Calculations on L12 FePd<sub>3</sub> (at 10 GPa) with r2SCAN+rVV10 yield an average volume per atom of 13.6 Å3/atom.
With CHGNet 0.3.0 (machine-learned potential), we obtain for Cu<sub>2</sub>In (C2/c) (+2.4% biaxial strain in the (010) plane) an average volume per atom of 15.6 Å3/atom.
With r2SCAN meta-GGA, we obtain for Ga2BAs3 (I-4m2) (+1.5% biaxial strain in the (001) plane) an average volume per atom of 19.9 Å3/atom.
Calculations on ordered Ba<sub>0.8</sub>Sr<sub>0.2</sub>O (I4/m) with rigid-ion Morse (force field) yield an average volume per atom of 20.0 Å3/atom.